DFT results

- rock-salt lead selenide, -3.6% uniaxial strain along [111]: PBEsol lowest optical-branch frequency at the BZ center (negative for an imaginary mode) 50.74 cm^-1
- CsCl-type InPd, +0.75% uniaxial strain along [111]: HSE06 lowest optical-branch frequency at the BZ center (negative for an imaginary mode) 131.8 cm^-1
- PdV<sub>2</sub>N (space group R3m, #160): PET-OMAD-S (machine-learned potential) lowest optical-branch frequency at the BZ center (negative for an imaginary mode) 108.1 cm^-1
- C6N4 (space group P21/c), at 1 GPa: HSE06+D3(BJ) lowest optical-branch frequency at the BZ center (negative for an imaginary mode) 43.21 cm^-1
- AgCo<sub>3</sub>C (space group Pm-3m, #221): PBEsol lowest optical-branch frequency at the BZ center (negative for an imaginary mode) 99.81 cm^-1
- Cd5Cu (space group P4/mmm): PET-MAD-S 1.6 (machine-learned potential) lowest optical-branch frequency at the BZ center (negative for an imaginary mode) 24.10 cm^-1
- SrTiSb (space group I4/mmm), +1% biaxial strain in the (110) plane, other dimensions held: r2SCAN lowest optical-branch frequency at the BZ center (negative for an imaginary mode) 78.28 cm^-1
- Fe<sub>3</sub>VZr<sub>2</sub> (space group R-3m, #166): PET-OMat-S (machine-learned potential) lowest optical-branch frequency at the BZ center (negative for an imaginary mode) 131.2 cm^-1
- AgSnGe (space group F-43m, #216), on the lattice of SnPtGe: PET-OMAD-S (machine-learned potential) lowest optical-branch frequency at the BZ center (negative for an imaginary mode) 127.0 cm^-1
- TiGeN<sub>2</sub>O (space group Cc, #9): PBEsol lowest optical-branch frequency at the BZ center (negative for an imaginary mode) 129.2 cm^-1
- Ga<sub>4</sub>PAsSb<sub>2</sub> (space group R3m, #160): PBEsol lowest optical-branch frequency at the BZ center (negative for an imaginary mode) 38.15 cm^-1
- GeP<sub>2</sub> (germanium diphosphide) (space group Pa-3, #205), at 8 GPa: PBEsol lowest optical-branch frequency at the BZ center (negative for an imaginary mode) 87.03 cm^-1
- RbAlPH (space group P63mc), +3% biaxial strain in the (0001) plane, other dimensions held: r2SCAN lowest optical-branch frequency at the BZ center (negative for an imaginary mode) 59.35 cm^-1
- SnTi<sub>5</sub> (space group Cmmm, #65): HSE06 lowest optical-branch frequency at the BZ center (negative for an imaginary mode) 138.7 cm^-1
- GaNaGe (space group P6<sub>3</sub>/mmc, #194): SevenNet-l3i5 (machine-learned potential) lowest optical-branch frequency at the BZ center (negative for an imaginary mode) 28.80 cm^-1
- omega-phase titanium, -1.5% uniaxial strain along [0001]: GFN1-xTB (tight binding) lowest optical-branch frequency at the BZ center (negative for an imaginary mode) -54.20 cm^-1